Q: What does rev-vdW-DF2 give for CoH(PF3)4 on Co/Si-terminated CoSi(100)?
A: The longest Co-P bond length within the adsorbate is 2.10 Å, the longest F-P bond length within the adsorbate is 1.59 Å and the Co-H bond length within the adsorbate is 1.65 Å.